Calculated properties

Within a collision-limit estimate on CCSD(T)//PBE0-D3(BJ), the gas-phase reaction WF2(OH)4 → WF(OH)4 + F (remark: not checked against measurements) is found to have a maximum possible log10 k∞ at 200 °C, k∞ in s⁻¹ of -32.4, a maximum possible log10 k∞ at 300 °C, k∞ in s⁻¹ of -23.9 and a maximum possible log10 k∞ at 400 °C, k∞ in s⁻¹ of -17.9.

the gas-phase reaction Ta(O)Me3 → Ta(O)Me2 + Me was studied in a collision-limit estimate on PBE0-D3(BJ) (remark: not checked against measurements), where its maximum possible log10 k∞ at 200 °C, k∞ in s⁻¹ equals -18.4, its maximum possible log10 k∞ at 300 °C, k∞ in s⁻¹ equals -12.0 and its maximum possible log10 k∞ at 400 °C, k∞ in s⁻¹ equals -7.5.

the gas-phase reaction Ir(C5Me5)(CO)2 → Ir(C5Me5)(CO) + CO was studied in a collision-limit estimate on PBE0-D3(BJ) (remark: not checked against measurements; a ground state's spin is unsure), where its maximum possible log10 k∞ at 200 °C, k∞ in s⁻¹ equals -12.9, its maximum possible log10 k∞ at 300 °C, k∞ in s⁻¹ equals -7.3 and its maximum possible log10 k∞ at 400 °C, k∞ in s⁻¹ equals -3.4.

the gas-phase reaction [Bi(OSiMe3)3]2 → 2 Bi(OSiMe3)3 was studied in a collision-limit estimate on ωB97M(2)//PBE0-D3(BJ) (remark: not checked against measurements), where its maximum possible log10 k∞ at 200 °C, k∞ in s⁻¹ equals 11.4.

Within a collision-limit estimate on ωB97M-V//PBE0-D3(BJ), the gas-phase reaction SiH3(NEt2) → SiH3 + NEt2 (remark: not checked against measurements) is found to have a maximum possible log10 k∞ at 200 °C, k∞ in s⁻¹ of -22.3, a maximum possible log10 k∞ at 300 °C, k∞ in s⁻¹ of -15.2 and a maximum possible log10 k∞ at 400 °C, k∞ in s⁻¹ of -10.2.

the gas-phase reaction ZnMe(SMe) → ZnMe + SMe was studied in a collision-limit estimate on ωB97M(2)//PBE0-D3(BJ) (remark: not checked against measurements), where its maximum possible log10 k∞ at 200 °C, k∞ in s⁻¹ equals -19.3, its maximum possible log10 k∞ at 300 °C, k∞ in s⁻¹ equals -12.9 and its maximum possible log10 k∞ at 400 °C, k∞ in s⁻¹ equals -8.3.

Within a collision-limit estimate on ωB97M-V//PBE0-D3(BJ), the gas-phase reaction PH2(OiPr) → PH2 + OiPr (remark: not checked against measurements) is found to have a maximum possible log10 k∞ at 200 °C, k∞ in s⁻¹ of -18.6, a maximum possible log10 k∞ at 300 °C, k∞ in s⁻¹ of -12.1 and a maximum possible log10 k∞ at 400 °C, k∞ in s⁻¹ of -7.5.

Within a collision-limit estimate on PBE0-D3(BJ), the gas-phase reaction ReO3(NEtMe) → ReO3 + NEtMe (remark: not checked against measurements) is found to have a maximum possible log10 k∞ at 200 °C, k∞ in s⁻¹ of -19.0, a maximum possible log10 k∞ at 300 °C, k∞ in s⁻¹ of -12.3 and a maximum possible log10 k∞ at 400 °C, k∞ in s⁻¹ of -7.6.

the gas-phase reaction ZrCl3(NHtBu) → ZrCl3 + NHtBu was studied in a collision-limit estimate on ωB97M-V//PBE0-D3(BJ) (remark: not checked against measurements), where its maximum possible log10 k∞ at 200 °C, k∞ in s⁻¹ equals -24.8, its maximum possible log10 k∞ at 300 °C, k∞ in s⁻¹ equals -17.0 and its maximum possible log10 k∞ at 400 °C, k∞ in s⁻¹ equals -11.6.

Within a collision-limit estimate on ωB97M-V//PBE0-D3(BJ), the gas-phase reaction [AlCl2(OiPr)]2 → 2 AlCl2(OiPr) (remark: not checked against measurements) is found to have a maximum possible log10 k∞ at 200 °C, k∞ in s⁻¹ of -13.2, a maximum possible log10 k∞ at 300 °C, k∞ in s⁻¹ of -7.2 and a maximum possible log10 k∞ at 400 °C, k∞ in s⁻¹ of -3.1.

the gas-phase reaction HfCp(OMe)3 → HfCp(OMe)2 + OMe was studied in a collision-limit estimate on r2SCAN-D4//PBE0-D3(BJ) (remark: not checked against measurements), where its maximum possible log10 k∞ at 200 °C, k∞ in s⁻¹ equals -29.7, its maximum possible log10 k∞ at 300 °C, k∞ in s⁻¹ equals -21.2 and its maximum possible log10 k∞ at 400 °C, k∞ in s⁻¹ equals -15.1.

Within a collision-limit estimate on CCSD(T)//PBE0-D3(BJ), the gas-phase reaction Sr(NH2)2 → Sr(NH2) + NH2 (remark: not checked against measurements) is found to have a maximum possible log10 k∞ at 200 °C, k∞ in s⁻¹ of -16.5, a maximum possible log10 k∞ at 300 °C, k∞ in s⁻¹ of -10.8 and a maximum possible log10 k∞ at 400 °C, k∞ in s⁻¹ of -6.7.

the gas-phase reaction ZnCl(OCH2CF3) → ZnCl + OCH2CF3 was studied in a collision-limit estimate on CCSD(T)//PBE0-D3(BJ) (remark: not checked against measurements), where its maximum possible log10 k∞ at 200 °C, k∞ in s⁻¹ equals -24.0, its maximum possible log10 k∞ at 300 °C, k∞ in s⁻¹ equals -16.5 and its maximum possible log10 k∞ at 400 °C, k∞ in s⁻¹ equals -11.3.

the gas-phase reaction SiH3Et → SiH3 + Et was studied in a collision-limit estimate on ωB97M(2)//PBE0-D3(BJ) (remark: not checked against measurements), where its maximum possible log10 k∞ at 200 °C, k∞ in s⁻¹ equals -20.5, its maximum possible log10 k∞ at 300 °C, k∞ in s⁻¹ equals -13.6 and its maximum possible log10 k∞ at 400 °C, k∞ in s⁻¹ equals -8.8.

the gas-phase reaction As(iBu)Cl2 → AsCl2 + iBu was studied in a collision-limit estimate on ωB97M-V//PBE0-D3(BJ) (remark: not checked against measurements), where its maximum possible log10 k∞ at 200 °C, k∞ in s⁻¹ equals -8.4, its maximum possible log10 k∞ at 300 °C, k∞ in s⁻¹ equals -3.4 and its maximum possible log10 k∞ at 400 °C, k∞ in s⁻¹ equals 0.1.

Within a collision-limit estimate on CCSD(T)//PBE0-D3(BJ), the gas-phase reaction TaCl(NH2)4 → Ta(NH2)4 + Cl (remark: not checked against measurements) is found to have a maximum possible log10 k∞ at 200 °C, k∞ in s⁻¹ of -30.5, a maximum possible log10 k∞ at 300 °C, k∞ in s⁻¹ of -22.2 and a maximum possible log10 k∞ at 400 °C, k∞ in s⁻¹ of -16.4.